DFT results

Formula  Space group  Case  Theory  Remark  Result  experimental value
the gas-phase dissociative ionization e⁻ + SiMe3(NH2) → SiMe3⁺ + NH2 + 2 e⁻  -  -  CCSD(T)//ωB97X-D3(BJ)  not checked against measurements  thermodynamic threshold energy at 0 K 10.90 eV  -
glassy Zr2Al2O7  -  reaction Al-O + NH3 → Al-NH2 + H-O of one molecule with one Al-O bond, one site chosen for a low-lying TS, bond length 1.85 Å, attacked Al neighbors: 5 O, leaving O neighbors: 1 Al + 3 Zr, angles to the bond: 91°, 101°, 110°  r2SCAN on r2SCAN+rVV10 geometries  the same calculation in r2SCAN+rVV10 missed its lab check on reaction energies; a learned potential made the glass; other bonds change too; the search is unsure in glasses with a metal; the attacked bond doesn't fully break  ΔrE relative to the infinitely separated molecule and glass, negative if exoergic 1.05 eV  -
amorphous InGaZnO4 (cooled at 270 K/ps)  -  In atom (bonded to 4 O; to 6 O without the defect; 3.01 Å from the defect) at interstitial H (charge +1; as a hydroxyl; nearest metals Ga at 2.4 Å, Ga at 2.6 Å, In at 2.7 Å, In at 2.8 Å and Ga at 2.9 Å)  DFT-r2SCAN  such values missed their lab check, which had only other elements; a learned potential made the glass  ¹¹⁵In NMR quadrupolar coupling parameter C_Q 266 MHz; quadrupolar asymmetry parameter ηQ 0.38  -
gas-phase reaction Rh(MeCp)(chd) → Rh(cyclo[CH2CHCHCHCHCH]) + cyclo[C(CH3)CHCH2CHCH]  -  chd: 1,3-cyclohexadiene  r2SCAN-D4//PBE0-D3(BJ)  the same calculation in ωB97M-V missed its lab check on main-group barriers; the saddle lies below the separated products  activation enthalpy ΔH‡ at 298 K, one step 268.5 kJ/mol  -
4H-SiC  -  Y substitutional on Si, 4H polytype, charge -1, on the Si site with 4 C at 1.88 to 1.89 Å, atom: Si with 4 C at 1.81 to 1.93 Å, 3.1 Å from the defect  HSE06 ΔSCF on r2SCAN geometries  such values missed their lab check; the frozen core may make Si's shifts 10 to 20% too large  Si 2p core-level shift relative to the same site in the perfect crystal -0.53 eV; Si 2p BE shift referenced to the mean over Si sites in the pristine host -0.51 eV  -
TiH adsorbed on N/Ti-terminated TiN(100)  -  -  RPBE//rev-vdW-DF2  the same calculation in rev-vdW-DF2 missed its lab check  energy of formation from Ti(s) and H2(g) 1.79 eV  -
C-type Y2O3  -  Zr substitutional on Y, most stable geometry for each charge state  DFT-HSE06  not checked against measurements  lowest principal value of the elastic dipole tensor for q = -1, EF = E_VBM (positive = expansive) -3.5 eV; intermediate principal value of the elastic dipole tensor (positive = expansive) for charge state -1, Fermi level at the VBM 0.9 eV; largest principal value of the elastic dipole tensor in charge state -1 with the Fermi level at the VBM (positive for lattice expansion) 3.1 eV  -
gaseous Si(NsBu2)  -  name: (di-sec-butylamido)silicon  PBE0-D3(BJ)//ωB97X-D3(BJ)  not checked against measurements; a ground state's spin is unsure  adiabatic electron affinity Eea 0.30 eV; VDE of the anion 0.41 eV  -
a single W adatom on monolayer MoTe2  -  -  r2SCAN+rVV10  this method missed its lab check on barriers; the adatom is metastable, as it's lower once it enters or rearranges the surface; it may sink or react before it hops  activation energy for adatom hopping along the easiest direction 0.400 eV  -
vdW heterojunction of 1L HfS2 on 1L ZrS2 with antiparallel AbC-BaC stacking order  -  stacking listed bottom to top, anions in uppercase, layers strained to a common in-plane lattice constant  HSE06-D3(BJ) on r2SCAN+rVV10 geometries  not checked against measurements; sensitive to the layer spacing, which this method didn't relax  stacking energy with respect to AbC AcB 3.02 meV per unit cell  -
homogeneous gas reaction in which WOCl4 and BH3 swap ligands to yield WH(O)Cl3 and BH2Cl  -  -  CCSD(T)//ωB97X-D3(BJ)  not checked against measurements  heat of reaction ΔH at 298 K -22.2 kJ/mol  -
sublimation 1/2 Zr2(C6H15NSi)2(NMe2)4(s) → ZrC10H27N3Si(g) (C6H15NSi has SMILES CC(C)(C)[Si](C)(C)[N-2])  -  molecular solid crystallizing in P21/c, primitive cell containing 2 formula units  r2SCAN+rVV10//rev-vdW-DF2  the same calculation in rev-vdW-DF2 missed its lab check on differences between like compounds  electronic energy change on sublimation (no vibrational terms) 320.7 kJ/mol; heat of sublimation at 298 K 316.7 kJ/mol  -
GaSb  F-43m  coherent twin boundary on (111), rotation twin, 3% tensile strain normal to the plane, including the work done against that constant stress  PBEsol on r2SCAN geometries  not checked against measurements  planar fault energy 18.1 mJ/m²  -
one Ti atom on free-standing pristine monolayer 1T-PtS2  -  -  r2SCAN+rVV10  this method missed its lab check  Eb at the lowest-energy site, relative to the free atom (positive = bound) 6.09 eV; ΔE at the most stable site vs. bulk Ti -1.21 eV  -
Ni2SnP  Pnma  r2SCAN-relaxed structure, b < c < a  DFT-r2SCAN  -  ballistic conductance per unit area across the (001) plane 0.341 ×10¹⁵ S/m²; ballistic conductance per unit area across the (100) plane 0.393 ×10¹⁵ S/m²; ballistic conductance per unit area across the (010) plane 0.618 ×10¹⁵ S/m²; ballistic conductance per unit area across the (110) plane 0.627 ×10¹⁵ S/m²; ballistic conductance per unit area across the (101) plane 0.354 ×10¹⁵ S/m²; ballistic conductance per unit area across the (011) plane 0.572 ×10¹⁵ S/m²  -
aqueous cleavage of the Si-O bond of Si(OH)-O at a bridgehead of the cage Si(OSiH2O)3SiH (a cluster model of SiO2) by HF with H3O⁺  -  microsolvated by 3 additional H2O, c(preassociated etchant) = 1 mol/L, associative path  r2SCAN-D4/SMD//B3LYP-D4  this method missed its lab check; the change with temperature is unreliable  decadic logarithm of the Eyring–Polanyi rate per bond in s⁻¹ at 80 °C with the pre-formed etchant complex at 1 mol dm⁻³ 0.8  -
Si(001)-(2×1) surface terminated with hydrogen except at the reaction site  -  band of the bend of GeH bonded to Ge and two Si (2 modes per cell) at the reacting site after the step SbH3(g) → SbH2* + H* (at the two atoms of one dimer (bare Ge and bare Ge)), 2.4 nm² surface cell  DFT-PBEsol  not checked against measurements; the product may have lower forms  IIR per cell (E ⊥ surface) 0.5 km/mol  -
InGaZnO4:Be (R3m) at a doping concentration of 7.7×10²⁰ cm⁻³ (6.25% of Zn replaced)  -  Ga and Zn ordered into separate layers, periodic impurities in the neutral charge state, lattice vectors from r2SCAN before doping, SOC off  LAK on r2SCAN geometries  the same calculation in HSE06 missed its lab check  theoretical ΔEg on doping (host-like band edges) 0.038 eV  -
α-quartz SiO2(0001) with 9.7 geminal silanols per nm²  -  etch step (*O)SiF3 + CF2(g) → SiF3-CF2-*O (CF2 inserting into the Si-O back bond; once the site has reacted with 1 HF), 1.44 nm² cell  r2SCAN+rVV10  not checked against measurements  reactant adsorption energy before reaction (negative means binding) -0.42 eV; ΔE from the separated reactants to the product -0.72 eV  -
isolated neutral P–Os atom pair  -  b = 0 trajectory on the lowest electronic state found, as a function of relative translational energy  scalar-relativistic r2SCAN  not checked against measurements; lacks spin-orbit coupling, which matters here  distance of closest approach r0 at E = 1 eV 1.616 angstrom; distance of closest approach r0 at E = 3 eV 1.566 angstrom; distance of closest approach r0 at E = 10 eV 1.452 angstrom; distance of closest approach r0 at E = 30 eV 1.280 angstrom; distance of closest approach r0 at E = 100 eV 1.037 angstrom; distance of closest approach r0 at E = 300 eV 0.811 angstrom  -
gas-phase reaction Si(CH3)3(NHSi(CH3)3) + SiF(OSiH3)3 → SiF(CH3)3 + Si(CH3)3(NHSi(OSiH3)3)  -  second reactant: a molecular model of a fluoride; surface modeled: silica  ωB97X-D3(BJ)  -  reaction entropy change ΔS at 298 K and a pressure of 1 bar -8.2 J/(mol K); zero-point energy difference (products minus reactants) -0.2 kJ/mol  -
amorphous In-Zn oxide (In:Zn = 1:1)  -  hydroxyl's H at interstitial H (charge +1)  HSE06 on r2SCAN geometries  such values missed their lab check, which had only other elements; a learned potential made the glass; some sites aren't minima in HSE06; most sites include a lasting rearrangement of the glass  absolute ²H quadrupole coupling constant C_Q, averaged over 15 sites 0.210 MHz; lower end of the range of ²H C_Q magnitudes at 15 sites 0.086 MHz; ²H quadrupole coupling e²qQ/h (C_Q), largest magnitude among 15 sites 0.297 MHz; 1σ spread in the magnitude of C_Q(²H) across 15 sites 0.071 MHz; ²H C_Q magnitude (mean of the 5 sites on O bonded to 2 In and 1 Zn) 0.186 MHz; size of the quadrupole coupling C_Q of ²H (mean over the 4 sites where its O is bonded to 3 In) 0.220 MHz  -
the gas-phase reaction CH3C(CH3)C(CH3)CH3 → dmbd + H2  -  dmbd: 2,3-dimethylbutadiene  transition-state theory on PBE0-D3(BJ) with Lindemann falloff  the same calculation in ωB97M-V missed its lab check on main-group rates  log10 of the first-order rate constant in s⁻¹ at 300 °C under 100 Pa of N2 -10.2  -
Ga-doped wurtzite Al0.67Sc0.33N with Ga on 16.7% of cation sites  -  relaxed lattice parameters and positions (zero stress), one Al24Sc16Ga8N48 SQS, no configurational averaging  r2SCAN+rVV10  -  unit-cell edge length a 3.270 angstrom; cell length c 5.049 angstrom  -
aqueous-phase hydrolysis of the Si-N linkage by water in the Si(OH)3-N(CH3)2 cluster representing SiCN  -  model with 3 extra explicit waters, reacting associatively in pure water  r2SCAN-D4/SMD//B3LYP-D4  this method missed its lab check; ωB97M-V's Si-N barriers are far below those from measured etch rates  Gibbs free energy of activation ΔG‡ at 25 °C for the greatest climb from the reactants or any previously reached minimum 46.5 kJ/mol; common logarithm of the transition-state theory (TST) rate per bond per second in pure water at 25 °C 4.6  -
the reaction CCHCHCHCHC* → CHCHCHC* + CHC* on Mo(110)  -  -  r2SCAN+rVV10//rev-vdW-DF2  not checked against measurements  reaction energy at infinite separation of the adsorbed species -1.02 eV  -
bilayer of H-MoSTe (Te-Mo-S from the bottom) on WSe2 midway between AbA BcB and AbA CaC stacking  -  stacking listed bottom to top, anions in uppercase, layers strained to a common in-plane lattice constant  r2SCAN+rVV10  not checked against measurements  relative energy with respect to AbA BcB stacking 10.59 meV per unit cell; interlayer separation measured between the facing planes of atoms 3.599 angstrom; ΔV (top vacuum − bottom vacuum) -1456.0 mV  -
bare NiO(100)  -  reaction Ni(CH3COO)* + CH3COOH(g) → Ni(CH3COO)2* + H* (on O) at a top Ni atom (originally bonded to 5 O), 1.38 nm² cell  rev-vdW-DF2//r2SCAN+rVV10  not checked against measurements  ligand uptake energy (negative = exothermic) -0.72 eV  -
2H-MoS2  P63/mmc  Pt on Mo's site  DD-RSH-CAM  spin-orbit coupling matters here, and is left out; less sure for a partly filled d or f shell  acceptor ionization energy (-1/0) 0.63 eV; (-1/0) level's depth below the conduction band minimum 0.83 eV  -
NbSi2 (11-21) surface  P6_422  outer planes as cut: NbSi2/Si/NbSi/Si at depths of 0.0/0.3/0.4/1.8 Å  optB88-vdW//rev-vdW-DF2  not checked against measurements  work function 4.49 eV  NbSi2 (P6222): work function = 4.19 eV (298 K)
SiCl* + H* → HCl* + Si* on the Ni-terminated δ-Ni2Si(100) surface (b < a < c)  -  -  harmonic transition-state theory on r2SCAN+rVV10//rev-vdW-DF2  the same calculation in rev-vdW-DF2 missed its lab check on barriers  log10 of the forward rate constant in s⁻¹ at 200 °C, per site at unit coverages -0.6; log10 of the forward rate constant in s⁻¹ at 300 °C, per site at unit coverages 1.7; log10 of the forward rate constant in s⁻¹ at 400 °C, per site at unit coverages 3.4  -
(0001)-oriented β-Si3N4 with 6.0 NH2 and 6.0 NH surface species per nm²  -  band of the N-H stretch of hydrogen-bonded NH bonded to two Si (one mode per cell) at the reacting site after the step N-HfCl3* + NH3 → N-HfCl2(NH2)* + HCl (earlier: HfCl4 binds at N-H and loses Cl as HCl), 1.5 nm² surface cell  DFT-PBEsol  not checked against measurements; the product may have lower forms; rough, from few k-points  IR band intensity per simulation cell (sum over both field directions parallel to the surface) 1700 km/mol  -